{"formula": "ordered ZrSi0.5Ge0.5O4", "sg": "Pmma", "xc": "DFT-HSE06", "theoretical band gap [eV]": 3.15}
{"formula": "Mg2CuGaSe4", "sg": "I-4", "case": "at 6 GPa", "xc": "PBE0", "theoretical band gap [eV]": 3.25}